DFT results

epsilon-iron oxyhydroxide [Pmn2_1]
functional: r2SCAN+U
computed least direct gap: 2.26 eV